Computed values

crystal & symmetry & case & functional & remark & result \\
\hline
rock-salt MgO & - & Cl incorporated on the O sublattice, charge +1, atom: Mg with 5 O at 1.94 to 2.12 Å and 1 Cl at 2.32 Å, 2.3 Å from the defect & PBEsol ΔSCF on r2SCAN geometries & such values missed their lab check, which had only other elements; the frozen core may make Mg's shifts 10 to 20% too large & change in magnesium 2p binding energy from its perfect-crystal value 0.64 eV \\
alpha-quartz SiO2 & P3_221 & complex formed by Mg incorporated on the Si sublattice and Mg incorporated on the Si sublattice, charge 0, atom: Mg with 4 O at 1.89 to 2.27 Å, part of the defect & r2SCAN ΔSCF & such values missed their lab check, which had only other elements; the frozen core may make Mg's shifts 10 to 20% too large & Mg 2p XPS chemical shift vs. Mg on the Si site (q = -2) 4.57 eV; initial-state term of ΔEB(Mg 2p) (reference: Mg on the Si site, defect charge -2) 4.39 eV; final-state component of the Mg 2p CLS (vs. Mg_Si with q = -2) 0.18 eV \\